Crystal, Space group, Functional, Result
Cu2InScO4, P2/m, PET-OMAD-S (machine-learned potential), arithmetic mean of the Voigt and Reuss shear moduli 39.31 GPa; Young's modulus (Voigt–Reuss–Hill average) 107.7 GPa; isotropic Poisson ratio (VRH) 0.370; polycrystalline P-wave velocity 5.861 km s⁻¹; polycrystalline transverse sound velocity 2.663 km s⁻¹; elastic Debye temperature θD 378.8 K
ZrNi6Al, P4/mmm, EAM (force field), arithmetic mean of the Voigt and Reuss shear moduli 46.42 GPa; Young's modulus (Voigt–Reuss–Hill average) 123.9 GPa; elastic tensor component C11 159.0 GPa; elastic tensor component C12 111.5 GPa; elastic tensor component C13 105.9 GPa; elastic tensor component C33 159.4 GPa
CuZnGe, F-43m, SevenNet-l3i5 (machine-learned potential), arithmetic mean of the Voigt and Reuss shear moduli 14.08 GPa; Young's modulus (Voigt–Reuss–Hill average) 40.01 GPa; elastic tensor component C11 94.49 GPa; elastic tensor component C12 79.92 GPa; elastic tensor component C44 21.83 GPa; isotropic Poisson ratio (VRH) 0.421
HfLiZn, P-6m2, PET-OMat-S (machine-learned potential), arithmetic mean of the Voigt and Reuss shear moduli 38.78 GPa; Young's modulus (Voigt–Reuss–Hill average) 97.59 GPa; elastic tensor component C11 126.2 GPa; elastic tensor component C12 28.49 GPa; elastic tensor component C13 36.69 GPa; elastic tensor component C33 153.1 GPa
CuAu-ordered copper indium sulfide, P-4m2, DFT-LDA, arithmetic mean of the Voigt and Reuss shear moduli 28.98 GPa; Young's modulus (Voigt–Reuss–Hill average) 77.73 GPa; elastic tensor component C11 131.3 GPa; elastic tensor component C12 44.59 GPa; elastic tensor component C13 69.21 GPa
Ag2MgSiO4, C2/m, GGA-PBEsol, arithmetic mean of the Voigt and Reuss shear moduli 57.33 GPa; Young's modulus (Voigt–Reuss–Hill average) 152.9 GPa; isotropic Poisson ratio (VRH) 0.333; polycrystalline P-wave velocity 6.083 km s⁻¹; polycrystalline transverse sound velocity 3.043 km s⁻¹
CsYTe2, R3m, PET-OMat-S (machine-learned potential), arithmetic mean of the Voigt and Reuss shear moduli 14.62 GPa; Young's modulus (Voigt–Reuss–Hill average) 36.89 GPa; elastic tensor component C11 43.74 GPa; elastic tensor component C12 15.77 GPa; elastic tensor component C13 15.52 GPa; elastic tensor component C33 51.94 GPa
Ni3Cu2Pt, C2/m, EAM (force field), arithmetic mean of the Voigt and Reuss shear moduli 71.82 GPa; Young's modulus (Voigt–Reuss–Hill average) 190.7 GPa; highest Γ-point phonon frequency of the simulation cell 300.4 cm-1; mixing enthalpy with respect to R-3m NiPt and R-3m NiCu -37.11 meV atom⁻¹; isotropic Poisson ratio (VRH) 0.328; polycrystalline P-wave velocity 4.812 km s⁻¹
In6NP2As3, P3m1, GGA-PBEsol, arithmetic mean of the Voigt and Reuss shear moduli 26.25 GPa; Young's modulus (Voigt–Reuss–Hill average) 69.30 GPa; elastic tensor component C11 100.6 GPa; elastic tensor component C12 47.84 GPa; elastic tensor component C13 39.81 GPa; elastic tensor component C33 122.2 GPa
CdZn3S3Se, R3m, SevenNet-l3i5 (machine-learned potential), arithmetic mean of the Voigt and Reuss shear moduli 22.14 GPa; Young's modulus (Voigt–Reuss–Hill average) 59.26 GPa; elastic tensor component C11 91.41 GPa; elastic tensor component C12 47.67 GPa; elastic tensor component C13 39.63 GPa; elastic tensor component C33 114.9 GPa
SrRuP, P4/nmm, SevenNet-0 (machine-learned potential), arithmetic mean of the Voigt and Reuss shear moduli 16.92 GPa; Young's modulus (Voigt–Reuss–Hill average) 44.48 GPa; elastic tensor component C11 119.1 GPa; elastic tensor component C12 59.84 GPa; elastic tensor component C13 12.17 GPa; elastic tensor component C33 36.31 GPa
KHgBiF6, P-6, SevenNet-l3i5 (machine-learned potential), arithmetic mean of the Voigt and Reuss shear moduli 11.06 GPa; Young's modulus (Voigt–Reuss–Hill average) 31.39 GPa; isotropic Poisson ratio (VRH) 0.419; polycrystalline P-wave velocity 3.359 km s⁻¹; polycrystalline transverse sound velocity 1.257 km s⁻¹; elastic Debye temperature θD 172.9 K
BaSr2SnO, P4/mmm, GGA-PBEsol, arithmetic mean of the Voigt and Reuss shear moduli 33.41 GPa; Young's modulus (Voigt–Reuss–Hill average) 80.66 GPa; highest Γ-point phonon frequency of the simulation cell 247.3 cm-1; mixing enthalpy with respect to Pm-3m Ba3SnO and Pm-3m Sr3SnO 21.64 meV atom⁻¹; isotropic Poisson ratio (VRH) 0.207; polycrystalline P-wave velocity 4.145 km s⁻¹
YRuAl, P-6m2, PET-OMAD-S (machine-learned potential), arithmetic mean of the Voigt and Reuss shear moduli 36.92 GPa; Young's modulus (Voigt–Reuss–Hill average) 99.13 GPa; elastic tensor component C11 181.2 GPa; elastic tensor component C12 121.2 GPa; elastic tensor component C13 72.40 GPa; elastic tensor component C33 110.8 GPa
Ag2ScGe, P4/mmm, PET-OMat-S (machine-learned potential), arithmetic mean of the Voigt and Reuss shear moduli 22.08 GPa; Young's modulus (Voigt–Reuss–Hill average) 60.61 GPa; elastic tensor component C11 109.0 GPa; elastic tensor component C12 97.27 GPa; elastic tensor component C13 55.38 GPa; elastic tensor component C33 96.35 GPa
MoRu2Co, P4/mmm, PET-OMat-S (machine-learned potential), arithmetic mean of the Voigt and Reuss shear moduli 139.2 GPa; Young's modulus (Voigt–Reuss–Hill average) 354.9 GPa; elastic tensor component C11 385.1 GPa; elastic tensor component C12 186.6 GPa; elastic tensor component C13 210.1 GPa; elastic tensor component C33 374.9 GPa